With rev-vdW-DF2, we obtain for CH3CH(CH3)CH3(ads) on Ni2Al3(10-11) with Al termination a C-C bond length within the adsorbate of 1.53 Å.